DFT results

GGA-PBEsol run on rhombohedral ordered Sc0.5In0.125Al0.375N (R3m) finished: hole effective mass (harmonic mean over directions) = 0.574 m₀, arithmetic mean of the Voigt and Reuss shear moduli = 154.6 GPa, E_VRH = 376.2 GPa, c11 = 437.6 GPa, c12 = 127.6 GPa
GGA-PBEsol run on tetragonal ordered Ba0.5Ca0.5MoO4 (I-4) (remark: doubtful) finished: hole effective mass (harmonic mean over directions) = 2.442 m₀
HISS run on tetragonal ordered PtSe0.75S0.25 (I-42m) finished: hole effective mass (harmonic mean over directions) = 0.568 m₀, alloy formation enthalpy from the P42/mmc parent compounds PtS and PtSe = 15.74 meV atom⁻¹
GGA-PBEsol run on Ga4AlSb5 (Imm2) (remark: doubtful: the gap is so narrow that the bands may be inverted) finished: hole effective mass (harmonic mean over directions) = 0.046 m₀
LDA run on cubic KNa2As (Fm-3m) finished: hole effective mass (harmonic mean over directions) = 0.204 m₀, arithmetic mean of the Voigt and Reuss shear moduli = 16.84 GPa, E_VRH = 41.65 GPa, c11 = 43.45 GPa, c12 = 17.86 GPa
GGA-PBEsol run on trigonal AgTlSnF6 (P312) (remark: doubtful) finished: hole effective mass (harmonic mean over directions) = 8.347 m₀
optB88-vdW run on hexagonal YTlSe2 (P63/mmc) finished: hole effective mass (harmonic mean over directions) = 0.282 m₀
GGA-PBEsol run on orthorhombic SrYLiSe3 (Cmcm) finished: hole effective mass (harmonic mean over directions) = 0.477 m₀
LDA run on Ag4ICl3 (Pm-3m) finished: hole effective mass (harmonic mean over directions) = 0.379 m₀, arithmetic mean of the Voigt and Reuss shear moduli = 11.93 GPa, E_VRH = 33.72 GPa, maximum phonon frequency at Γ (simulation cell) = 178.0 cm⁻¹, ν_VRH = 0.413, isotropic aggregate VP = 3.520 km/s
SG4 run on SnHfO3 (R3m) finished: hole effective mass (harmonic mean over directions) = 0.824 m₀
AM05 run on tetragonal CaSiAs2 (I-42d) finished: hole effective mass (harmonic mean over directions) = 0.255 m₀
r²SCAN run on tetragonal RbMgSb (P4/nmm) finished: hole effective mass (harmonic mean over directions) = 0.528 m₀
PBEsol+D3(BJ) run on Te3SeO8 (Ama2) (remark: doubtful) finished: hole effective mass (harmonic mean over directions) = 1.434 m₀
GGA-PBEsol run on ScGe2SbTe5 (Cm) (remark: doubtful: the gap is so narrow that the bands may be inverted) finished: hole effective mass (harmonic mean over directions) = 0.218 m₀
LDA run on hexagonal Cd6SeS5 (P-62m) (remark: doubtful) finished: hole effective mass (harmonic mean over directions) = 0.424 m₀
r²SCAN+rVV10 run on monoclinic BaSrPtO3 (C2/m) finished: hole effective mass (harmonic mean over directions) = 1.636 m₀
r²SCAN+D3(BJ) run on Ga2S5 (C2/m) (remark: doubtful) finished: hole effective mass (harmonic mean over directions) = 0.906 m₀
LDA run on monoclinic Li2PbGeS3Se (Cm) (remark: doubtful) finished: hole effective mass (harmonic mean over directions) = 0.505 m₀
AM05 run on trigonal AgTlGeBr6 (P312) finished: hole effective mass (harmonic mean over directions) = 0.949 m₀
r²SCAN run on monoclinic BaHBr2 (P2/m) (remark: doubtful) finished: hole effective mass (harmonic mean over directions) = 0.982 m₀
r²SCAN+D3(BJ) run on monoclinic magnesium molybdate (C2/c) finished: hole effective mass (harmonic mean over directions) = 2.853 m₀
r²SCAN run on rhombohedral Ca4N2HI (R-3m) finished: hole effective mass (harmonic mean over directions) = 0.751 m₀
rMS-RPBEl run on trigonal KInMoWO8 (P3m1) (remark: doubtful) finished: hole effective mass (harmonic mean over directions) = 3.139 m₀
GGA-PBEsol run on RbAuH2I4 (I222) finished: hole effective mass (harmonic mean over directions) = 0.980 m₀, arithmetic mean of the Voigt and Reuss shear moduli = 5.20 GPa, E_VRH = 13.47 GPa, ν_VRH = 0.296, isotropic aggregate VP = 1.887 km/s